Calculated properties

1. SnGe<sub>5</sub>SeTe<sub>5</sub> (Pm), Bi<sub>Sn</sub>, 1/4 substitution: LDA theoretical largest energy gap near the Fermi level 0.426 eV, theoretical HOMO-LUMO energy gap ΔE<sub>HL</sub> 0.000 eV
2. Na16Ba6N (Im-3m), neutral Ba-on-Na antisite (8-fold site), 46-atom cell: PBEsol density of states N(E) averaged over approximately E<sub>F</sub> ± 0.4 eV 0.826 states/eV per atom